Simulation summary

compound	space group	case	functional	remark	result
rhombohedral CaSnN2	R-3m, #166	carriers: electrons	PBEsol, with HSE06's band energies	-	electron mobility along the highest-mobility axis (full matrix elements) 1000 cm² V⁻¹ s⁻¹; μ$_{e}$ ⊥ c (tetragonal, trigonal or hexagonal) 1000 cm² V⁻¹ s⁻¹; mobility of electrons parallel to the crystallographic c axis 770 cm² V⁻¹ s⁻¹; weighted electron mobility μ(m*$_{DOS}$/m$_{e}$)^(3/2) 88 cm² V⁻¹ s⁻¹; electron momentum relaxation time 110 fs; absolute value of the Seebeck coefficient S at n = 10¹⁸ cm⁻³ (n-type, same model) 250 μV K⁻¹
orthorhombic MgZn$_{2}$O$_{3}$	Immm, no. 71	carriers: electrons	PBEsol, with HSE06's band energies	-	electron mobility along the highest-mobility axis (full matrix elements) 290 cm² V⁻¹ s⁻¹; weighted electron mobility μ(m*$_{DOS}$/m$_{e}$)^(3/2) 40 cm² V⁻¹ s⁻¹; electron momentum relaxation time 45 fs; absolute value of the Seebeck coefficient S at n = 10¹⁸ cm⁻³ (n-type, same model) 280 μV K⁻¹; percentage of n-type resistivity due to acoustic-phonon scattering, rounded to the nearest 5% 0.00 %; HSE06 electron DOS effective mass 0.27 m_e
orthorhombic CuAlS$_{2}$	Pna2$_{1}$, no. 33	carriers: electrons	PBEsol, with HSE06's band energies	-	electron mobility along the highest-mobility axis (full matrix elements) 680 cm² V⁻¹ s⁻¹; weighted electron mobility μ(m*$_{DOS}$/m$_{e}$)^(3/2) 72 cm² V⁻¹ s⁻¹; electron momentum relaxation time 87 fs; absolute value of the Seebeck coefficient S at n = 10¹⁸ cm⁻³ (n-type, same model) 260 μV K⁻¹; percentage of n-type resistivity due to acoustic-phonon scattering, rounded to the nearest 5% 5 %; HSE06 electron DOS effective mass 0.24 m_e
rhombohedral TlYS$_{2}$	R$\bar{3}$m, no. 166	carriers: both	PBEsol, with HSE06's band energies	-	electron mobility along the highest-mobility axis (full matrix elements) 19 cm² V⁻¹ s⁻¹; μ$_{e}$ ⊥ c (tetragonal, trigonal or hexagonal) 14 cm² V⁻¹ s⁻¹; electron mobility μ$_{n}$ parallel to c (tetragonal, trigonal or hexagonal symmetry) 19 cm² V⁻¹ s⁻¹; weighted electron mobility μ(m*$_{DOS}$/m$_{e}$)^(3/2) 49 cm² V⁻¹ s⁻¹; electron momentum relaxation time 8 fs; absolute value of the Seebeck coefficient S at n = 10¹⁸ cm⁻³ (n-type, same model) 550 μV K⁻¹
GeBr4	P-43m	carriers: electrons	PBEsol, with HSE06's band energies	-	electron mobility along the highest-mobility axis (full matrix elements) 67 cm² V⁻¹ s⁻¹; weighted electron mobility μ(m*$_{DOS}$/m$_{e}$)^(3/2) 29 cm² V⁻¹ s⁻¹; electron momentum relaxation time 20 fs; absolute value of the Seebeck coefficient S at n = 10¹⁸ cm⁻³ (n-type, same model) 390 μV K⁻¹; percentage of n-type resistivity due to acoustic-phonon scattering, rounded to the nearest 5% 20 %; HSE06 electron DOS effective mass 0.58 m_e
orthorhombic Zn$_{2}$BeSe$_{3}$	Cmc2$_{1}$, no. 36	carriers: electrons	PBEsol, with HSE06's band energies	-	electron mobility along the highest-mobility axis (full matrix elements) 630 cm² V⁻¹ s⁻¹; weighted electron mobility μ(m*$_{DOS}$/m$_{e}$)^(3/2) 45 cm² V⁻¹ s⁻¹; electron momentum relaxation time 64 fs; absolute value of the Seebeck coefficient S at n = 10¹⁸ cm⁻³ (n-type, same model) 240 μV K⁻¹; percentage of n-type resistivity due to acoustic-phonon scattering, rounded to the nearest 5% 0.00 %; HSE06 electron DOS effective mass 0.18 m_e
cubic Ba$_{2}$CuBi	Fm$\bar{3}$m, no. 225	carriers: electrons	PBEsol, with HSE06's band energies	-	electron mobility along the highest-mobility axis (full matrix elements) 680 cm² V⁻¹ s⁻¹; weighted electron mobility μ(m*$_{DOS}$/m$_{e}$)^(3/2) 610 cm² V⁻¹ s⁻¹; electron momentum relaxation time 66 fs; absolute value of the Seebeck coefficient S at n = 10¹⁸ cm⁻³ (n-type, same model) 460 μV K⁻¹; percentage of n-type resistivity due to acoustic-phonon scattering, rounded to the nearest 5% 0.00 %; HSE06 electron DOS effective mass 0.94 m_e
chalcopyrite ZnGeN$_{2}$	-	carriers: electrons	PBEsol, with HSE06's band energies	-	electron mobility along the highest-mobility axis (full matrix elements) 1300 cm² V⁻¹ s⁻¹; μ$_{e}$ ⊥ c (tetragonal, trigonal or hexagonal) 1200 cm² V⁻¹ s⁻¹; electron mobility μ$_{n}$ parallel to c (tetragonal, trigonal or hexagonal symmetry) 1300 cm² V⁻¹ s⁻¹; weighted electron mobility μ(m*$_{DOS}$/m$_{e}$)^(3/2) 120 cm² V⁻¹ s⁻¹; electron momentum relaxation time 160 fs; absolute value of the Seebeck coefficient S at n = 10¹⁸ cm⁻³ (n-type, same model) 250 μV K⁻¹
Zn2AlSbS2	Cmc21	carriers: electrons	PBEsol, with HSE06's band energies	-	electron mobility along the highest-mobility axis (full matrix elements) 900 cm² V⁻¹ s⁻¹; weighted electron mobility μ(m*$_{DOS}$/m$_{e}$)^(3/2) 58 cm² V⁻¹ s⁻¹; electron momentum relaxation time 81 fs; absolute value of the Seebeck coefficient S at n = 10¹⁸ cm⁻³ (n-type, same model) 230 μV K⁻¹; percentage of n-type resistivity due to acoustic-phonon scattering, rounded to the nearest 5% 0.00 %; HSE06 electron DOS effective mass 0.18 m_e
cubic BAs	F-43m	carriers: electrons	PBEsol, with HSE06's band energies	-	electron mobility along the highest-mobility axis (full matrix elements) 1600 cm² V⁻¹ s⁻¹; weighted electron mobility μ(m*$_{DOS}$/m$_{e}$)^(3/2) 2100 cm² V⁻¹ s⁻¹; electron momentum relaxation time 270 fs; absolute value of the Seebeck coefficient S at n = 10¹⁸ cm⁻³ (n-type, same model) 450 μV K⁻¹; percentage of n-type resistivity due to acoustic-phonon scattering, rounded to the nearest 5% 75 %; HSE06 electron DOS effective mass 1.18 m_e
rhombohedral Mg$_{3}$TeO$_{6}$	R3, no. 146	carriers: electrons	PBEsol, with HSE06's band energies	-	electron mobility along the highest-mobility axis (full matrix elements) 130 cm² V⁻¹ s⁻¹; μ$_{e}$ ⊥ c (tetragonal, trigonal or hexagonal) 130 cm² V⁻¹ s⁻¹; electron mobility μ$_{n}$ parallel to c (tetragonal, trigonal or hexagonal symmetry) 120 cm² V⁻¹ s⁻¹; weighted electron mobility μ(m*$_{DOS}$/m$_{e}$)^(3/2) 39 cm² V⁻¹ s⁻¹; electron momentum relaxation time 34 fs; absolute value of the Seebeck coefficient S at n = 10¹⁸ cm⁻³ (n-type, same model) 340 μV K⁻¹
cubic K$_{2}$Ge$_{2}$O$_{3}$	I2$_{1}$3, no. 199	carriers: both	PBEsol, with HSE06's band energies	-	electron mobility along the highest-mobility axis (full matrix elements) 32 cm² V⁻¹ s⁻¹; weighted electron mobility μ(m*$_{DOS}$/m$_{e}$)^(3/2) 70 cm² V⁻¹ s⁻¹; electron momentum relaxation time 22 fs; absolute value of the Seebeck coefficient S at n = 10¹⁸ cm⁻³ (n-type, same model) 490 μV K⁻¹; percentage of n-type resistivity due to acoustic-phonon scattering, rounded to the nearest 5% 5 %; HSE06 electron DOS effective mass 1.70 m_e
trigonal BS	P$\bar{3}$m1, no. 164	carriers: electrons	PBEsol, with HSE06's band energies	-	electron mobility along the highest-mobility axis (full matrix elements) 230 cm² V⁻¹ s⁻¹; in-plane electron mobility (ab plane) 230 cm² V⁻¹ s⁻¹; electron mobility μ$_{n}$ parallel to c (tetragonal, trigonal or hexagonal symmetry) 110 cm² V⁻¹ s⁻¹; weighted electron mobility μ(m*$_{DOS}$/m$_{e}$)^(3/2) 850 cm² V⁻¹ s⁻¹; electron momentum relaxation time 48 fs; absolute value of the Seebeck coefficient S at n = 10¹⁸ cm⁻³ (n-type, same model) 560 μV K⁻¹
tetragonal BeSi$_{5}$C$_{4}$N$_{2}$	P$\bar{4}$m2, no. 115	carriers: electrons	PBEsol, with HSE06's band energies	-	electron mobility along the highest-mobility axis (full matrix elements) 1400 cm² V⁻¹ s⁻¹; μ$_{e}$ ⊥ c (tetragonal, trigonal or hexagonal) 1300 cm² V⁻¹ s⁻¹; mobility of electrons parallel to the crystallographic c axis 1400 cm² V⁻¹ s⁻¹; weighted electron mobility μ(m*$_{DOS}$/m$_{e}$)^(3/2) 750 cm² V⁻¹ s⁻¹; electron momentum relaxation time 260 fs; absolute value of the Seebeck coefficient S at n = 10¹⁸ cm⁻³ (n-type, same model) 400 μV K⁻¹
trigonal CsPrMgCd$_{2}$S$_{5}$	P3m1, no. 156	carriers: electrons	PBEsol, with HSE06's band energies	-	electron mobility along the highest-mobility axis (full matrix elements) 120 cm² V⁻¹ s⁻¹; μ$_{e}$ ⊥ c (tetragonal, trigonal or hexagonal) 120 cm² V⁻¹ s⁻¹; electron mobility μ$_{n}$ parallel to c (tetragonal, trigonal or hexagonal symmetry) 74 cm² V⁻¹ s⁻¹; weighted electron mobility μ(m*$_{DOS}$/m$_{e}$)^(3/2) 18 cm² V⁻¹ s⁻¹; electron momentum relaxation time 19 fs; absolute value of the Seebeck coefficient S at n = 10¹⁸ cm⁻³ (n-type, same model) 310 μV K⁻¹
tetragonal ZnIn$_{2}$GeP$_{4}$	I$\bar{4}$2m, no. 121	carriers: electrons	PBEsol, with HSE06's band energies	-	electron mobility along the highest-mobility axis (full matrix elements) 1700 cm² V⁻¹ s⁻¹; μ$_{e}$ ⊥ c (tetragonal, trigonal or hexagonal) 1700 cm² V⁻¹ s⁻¹; electron mobility μ$_{n}$ parallel to c (tetragonal, trigonal or hexagonal symmetry) 1500 cm² V⁻¹ s⁻¹; weighted electron mobility μ(m*$_{DOS}$/m$_{e}$)^(3/2) 140 cm² V⁻¹ s⁻¹; electron momentum relaxation time 170 fs; absolute value of the Seebeck coefficient S at n = 10¹⁸ cm⁻³ (n-type, same model) 260 μV K⁻¹
rhombohedral AlSi$_{2}$P	R3m, no. 160	carriers: electrons	PBEsol, with HSE06's band energies	not converged	electron mobility along the highest-mobility axis (full matrix elements) 830 cm² V⁻¹ s⁻¹; μ$_{e}$ ⊥ c (tetragonal, trigonal or hexagonal) 510 cm² V⁻¹ s⁻¹; electron mobility μ$_{n}$ parallel to c (tetragonal, trigonal or hexagonal symmetry) 830 cm² V⁻¹ s⁻¹; weighted electron mobility μ(m*$_{DOS}$/m$_{e}$)^(3/2) 750 cm² V⁻¹ s⁻¹; electron momentum relaxation time 120 fs
Ge3SiO8	Immm	carriers: electrons	PBEsol, with HSE06's band energies	-	electron mobility along the highest-mobility axis (full matrix elements) 440 cm² V⁻¹ s⁻¹; weighted electron mobility μ(m*$_{DOS}$/m$_{e}$)^(3/2) 64 cm² V⁻¹ s⁻¹; electron momentum relaxation time 66 fs; absolute value of the Seebeck coefficient S at n = 10¹⁸ cm⁻³ (n-type, same model) 290 μV K⁻¹; percentage of n-type resistivity due to acoustic-phonon scattering, rounded to the nearest 5% 5 %; HSE06 electron DOS effective mass 0.32 m_e